At the Boltzmann equation in r2SCAN+rVV10, with Zn's mass set to 112.4 level, chalcopyrite ZnSnP2 in I-42d (temperature: 300, mass of: Zn, mass: 112.4) shows a Tr(κ_ph)/3 at T = 300 K from the phonon Boltzmann equation at the r2SCAN level, with one atomic species assigned a different mass of 31.34 W/(m K), a largest principal value of the r2SCAN BTE lattice thermal conductivity tensor at 300 K with the mass of one element artificially altered of 32.44 W/(m K), a smallest principal component of the lattice thermal conductivity tensor at 300 K from the Boltzmann transport equation with r²SCAN and a modified mass for one element of 30.79 W/(m K), a ratio of κ_ph along the most conductive direction to that along the least conductive at 300 K with one element assigned a different mass (Boltzmann transport, r²SCAN meta-GGA) of 1.05, an isotopically pure average lattice thermal conductivity at 300 K (r2SCAN, BTE, one element's mass changed) of 34.96 W/(m K) and a mean relative phonon linewidth at 300 K (BTE, r2SCAN, one element's mass changed) of 0.34 %. According to Boltzmann equation in r2SCAN+rVV10, with Dy's mass set to 209, DySbTe3 in R3m (temperature: 300, mass of: Dy, mass: 209.0) has a Tr(κ_ph)/3 at T = 300 K from the phonon Boltzmann equation at the r2SCAN level, with one atomic species assigned a different mass of 2.25 W/(m K), a largest principal value of the r2SCAN BTE lattice thermal conductivity tensor at 300 K with the mass of one element artificially altered of 2.91 W/(m K), a smallest principal component of the lattice thermal conductivity tensor at 300 K from the Boltzmann transport equation with r²SCAN and a modified mass for one element of 0.91 W/(m K), a ratio of κ_ph along the most conductive direction to that along the least conductive at 300 K with one element assigned a different mass (Boltzmann transport, r²SCAN meta-GGA) of 3.20, an isotopically pure average lattice thermal conductivity at 300 K (r2SCAN, BTE, one element's mass changed) of 2.27 W/(m K) and a mean relative phonon linewidth at 300 K (BTE, r2SCAN, one element's mass changed) of 1.45 %. According to Boltzmann equation in r2SCAN, with Be's mass set to 27, BeGeP2 in I-42d (temperature: 300, mass of: Be, mass: 27.0) has a Tr(κ_ph)/3 at T = 300 K from the phonon Boltzmann equation at the r2SCAN level, with one atomic species assigned a different mass of 49.58 W/(m K), a largest principal value of the r2SCAN BTE lattice thermal conductivity tensor at 300 K with the mass of one element artificially altered of 52.19 W/(m K), a smallest principal component of the lattice thermal conductivity tensor at 300 K from the Boltzmann transport equation with r²SCAN and a modified mass for one element of 48.27 W/(m K), a ratio of κ_ph along the most conductive direction to that along the least conductive at 300 K with one element assigned a different mass (Boltzmann transport, r²SCAN meta-GGA) of 1.08, an isotopically pure average lattice thermal conductivity at 300 K (r2SCAN, BTE, one element's mass changed) of 53.26 W/(m K) and a mean relative phonon linewidth at 300 K (BTE, r2SCAN, one element's mass changed) of 0.40 %. At the Boltzmann equation in r2SCAN+rVV10, with Na's mass set to 39.1 level, ZnNa2Se2 in Ibam (temperature: 300, mass of: Na, mass: 39.1) shows a Tr(κ_ph)/3 at T = 300 K from the phonon Boltzmann equation at the r2SCAN level, with one atomic species assigned a different mass of 1.15 W/(m K), a largest principal value of the r2SCAN BTE lattice thermal conductivity tensor at 300 K with the mass of one element artificially altered of 1.36 W/(m K), a smallest principal component of the lattice thermal conductivity tensor at 300 K from the Boltzmann transport equation with r²SCAN and a modified mass for one element of 0.93 W/(m K), a ratio of κ_ph along the most conductive direction to that along the least conductive at 300 K with one element assigned a different mass (Boltzmann transport, r²SCAN meta-GGA) of 1.47, an isotopically pure average lattice thermal conductivity at 300 K (r2SCAN, BTE, one element's mass changed) of 1.15 W/(m K) and a mean relative phonon linewidth at 300 K (BTE, r2SCAN, one element's mass changed) of 5.28 %. According to Boltzmann equation in r2SCAN+rVV10, with Mg's mass set to 112.4, chalcopyrite SnMgP2 (temperature: 300, grain: 20, mass of: Mg, mass: 112.4) has a Tr(κ_ph)/3 at T = 300 K from the phonon Boltzmann equation at the r2SCAN level, with one atomic species assigned a different mass of 23.97 W/(m K), a largest principal value of the r2SCAN BTE lattice thermal conductivity tensor at 300 K with the mass of one element artificially altered of 25.45 W/(m K), a smallest principal component of the lattice thermal conductivity tensor at 300 K from the Boltzmann transport equation with r²SCAN and a modified mass for one element of 23.23 W/(m K), a ratio of κ_ph along the most conductive direction to that along the least conductive at 300 K with one element assigned a different mass (Boltzmann transport, r²SCAN meta-GGA) of 1.10, an isotopically pure average lattice thermal conductivity at 300 K (r2SCAN, BTE, one element's mass changed) of 26.61 W/(m K) and a mean relative phonon linewidth at 300 K (BTE, r2SCAN, one element's mass changed) of 0.40 %. According to Boltzmann equation in r2SCAN, with Te's mass set to 79, CdCu2GeTe2S2 in C2 (temperature: 300, mass of: Te, mass: 79.0) has a Tr(κ_ph)/3 at T = 300 K from the phonon Boltzmann equation at the r2SCAN level, with one atomic species assigned a different mass of 3.93 W/(m K), a largest principal value of the r2SCAN BTE lattice thermal conductivity tensor at 300 K with the mass of one element artificially altered of 4.13 W/(m K), a smallest principal component of the lattice thermal conductivity tensor at 300 K from the Boltzmann transport equation with r²SCAN and a modified mass for one element of 3.68 W/(m K), a ratio of κ_ph along the most conductive direction to that along the least conductive at 300 K with one element assigned a different mass (Boltzmann transport, r²SCAN meta-GGA) of 1.12, an isotopically pure average lattice thermal conductivity at 300 K (r2SCAN, BTE, one element's mass changed) of 3.96 W/(m K) and a mean relative phonon linewidth at 300 K (BTE, r2SCAN, one element's mass changed) of 3.13 %. At the Boltzmann equation in r2SCAN, with Mo's mass set to 183.8 level, wurtzite-derived MoZn3N4 (temperature: 300, mass of: Mo, mass: 183.8) shows a Tr(κ_ph)/3 at T = 300 K from the phonon Boltzmann equation at the r2SCAN level, with one atomic species assigned a different mass of 35.42 W/(m K), a largest principal value of the r2SCAN BTE lattice thermal conductivity tensor at 300 K with the mass of one element artificially altered of 39.09 W/(m K), a smallest principal component of the lattice thermal conductivity tensor at 300 K from the Boltzmann transport equation with r²SCAN and a modified mass for one element of 32.01 W/(m K), a ratio of κ_ph along the most conductive direction to that along the least conductive at 300 K with one element assigned a different mass (Boltzmann transport, r²SCAN meta-GGA) of 1.22, an isotopically pure average lattice thermal conductivity at 300 K (r2SCAN, BTE, one element's mass changed) of 42.04 W/(m K) and a mean relative phonon linewidth at 300 K (BTE, r2SCAN, one element's mass changed) of 0.56 %. According to Boltzmann equation in r2SCAN+rVV10, with S's mass set to 79, ZnMnGa4S8 in P-4 (temperature: 300, mass of: S, mass: 79.0) (remark: without scattering by spins) has a Tr(κ_ph)/3 at T = 300 K from the phonon Boltzmann equation at the r2SCAN level, with one atomic species assigned a different mass of 8.28 W/(m K), a largest principal value of the r2SCAN BTE lattice thermal conductivity tensor at 300 K with the mass of one element artificially altered of 10.16 W/(m K), a smallest principal component of the lattice thermal conductivity tensor at 300 K from the Boltzmann transport equation with r²SCAN and a modified mass for one element of 7.34 W/(m K), a ratio of κ_ph along the most conductive direction to that along the least conductive at 300 K with one element assigned a different mass (Boltzmann transport, r²SCAN meta-GGA) of 1.38, an isotopically pure average lattice thermal conductivity at 300 K (r2SCAN, BTE, one element's mass changed) of 8.40 W/(m K) and a lattice thermal conductivity along the a axis at 300 K from the Boltzmann transport equation in r2SCAN with the atomic mass of one element changed of 7.34 W/(m K). At the Boltzmann equation in r2SCAN, with Cd's mass set to 65.4 level, ordered CdSiSb0.5As1.5 in C2 (temperature: 300, mass of: Cd, mass: 65.4) shows a Tr(κ_ph)/3 at T = 300 K from the phonon Boltzmann equation at the r2SCAN level, with one atomic species assigned a different mass of 7.53 W/(m K), a largest principal value of the r2SCAN BTE lattice thermal conductivity tensor at 300 K with the mass of one element artificially altered of 8.18 W/(m K), a smallest principal component of the lattice thermal conductivity tensor at 300 K from the Boltzmann transport equation with r²SCAN and a modified mass for one element of 7.06 W/(m K), a ratio of κ_ph along the most conductive direction to that along the least conductive at 300 K with one element assigned a different mass (Boltzmann transport, r²SCAN meta-GGA) of 1.16, an isotopically pure average lattice thermal conductivity at 300 K (r2SCAN, BTE, one element's mass changed) of 7.61 W/(m K) and a mean relative phonon linewidth at 300 K (BTE, r2SCAN, one element's mass changed) of 0.93 %. At the Boltzmann equation in r2SCAN+D4, with Lu's mass set to 45 level, LuSbS3 in P21/m (temperature: 300, mass of: Lu, mass: 45.0) shows a Tr(κ_ph)/3 at T = 300 K from the phonon Boltzmann equation at the r2SCAN level, with one atomic species assigned a different mass of 4.71 W/(m K), a largest principal value of the r2SCAN BTE lattice thermal conductivity tensor at 300 K with the mass of one element artificially altered of 8.28 W/(m K), a smallest principal component of the lattice thermal conductivity tensor at 300 K from the Boltzmann transport equation with r²SCAN and a modified mass for one element of 1.04 W/(m K), a ratio of κ_ph along the most conductive direction to that along the least conductive at 300 K with one element assigned a different mass (Boltzmann transport, r²SCAN meta-GGA) of 8.00, an isotopically pure average lattice thermal conductivity at 300 K (r2SCAN, BTE, one element's mass changed) of 4.73 W/(m K) and a mean relative phonon linewidth at 300 K (BTE, r2SCAN, one element's mass changed) of 1.66 %. At the Boltzmann equation in r2SCAN, with Cd's mass set to 24.3 level, chalcopyrite CdSiAs2 (temperature: 300, mass of: Cd, mass: 24.3) shows a Tr(κ_ph)/3 at T = 300 K from the phonon Boltzmann equation at the r2SCAN level, with one atomic species assigned a different mass of 16.64 W/(m K), a largest principal value of the r2SCAN BTE lattice thermal conductivity tensor at 300 K with the mass of one element artificially altered of 17.36 W/(m K), a smallest principal component of the lattice thermal conductivity tensor at 300 K from the Boltzmann transport equation with r²SCAN and a modified mass for one element of 15.19 W/(m K), a ratio of κ_ph along the most conductive direction to that along the least conductive at 300 K with one element assigned a different mass (Boltzmann transport, r²SCAN meta-GGA) of 1.14, an isotopically pure average lattice thermal conductivity at 300 K (r2SCAN, BTE, one element's mass changed) of 16.73 W/(m K) and a mean relative phonon linewidth at 300 K (BTE, r2SCAN, one element's mass changed) of 0.66 %. According to Boltzmann equation in r2SCAN+rVV10, with S's mass set to 156, BiCuPtS3 in P212121 (temperature: 300, mass of: S, mass: 156.0) has a Tr(κ_ph)/3 at T = 300 K from the phonon Boltzmann equation at the r2SCAN level, with one atomic species assigned a different mass of 2.21 W/(m K), a largest principal value of the r2SCAN BTE lattice thermal conductivity tensor at 300 K with the mass of one element artificially altered of 2.71 W/(m K), a smallest principal component of the lattice thermal conductivity tensor at 300 K from the Boltzmann transport equation with r²SCAN and a modified mass for one element of 1.74 W/(m K), a ratio of κ_ph along the most conductive direction to that along the least conductive at 300 K with one element assigned a different mass (Boltzmann transport, r²SCAN meta-GGA) of 1.55, an isotopically pure average lattice thermal conductivity at 300 K (r2SCAN, BTE, one element's mass changed) of 2.23 W/(m K) and a mean relative phonon linewidth at 300 K (BTE, r2SCAN, one element's mass changed) of 1.13 %.